First-principles data

According to r2SCAN+rVV10, Ba$_{3}$Bi$_{2}$O (Pbam) has a mean atomic volume of 35.0 Å³/atom.
At the DFT (r2SCAN) level, Sc$_{2}$ZrZn$_{5}$ (I4/mmm) shows a mean combined spin moment of each Sc atom and the polarization it induces of 0.26 μ_B.
According to DFT (r2SCAN), K$_{2}$Cu$_{2}$GeS$_{4}$ (P2/c) has an average Bader volume per K atom of 20.5 Å^3, an average Bader volume per Cu atom of 13.9 Å^3, an average Bader volume per Ge atom of 12.7 Å^3 and an average Bader volume per S atom of 28.0 Å^3.
At the DFT (r2SCAN) level, Cu$_{2}$Au$_{5}$Si (Cmcm) shows a CIELAB lightness L* of 85, a redness (a*) of 2, a colour coordinate b* of 9 and a C* value in CIELAB color space of 9.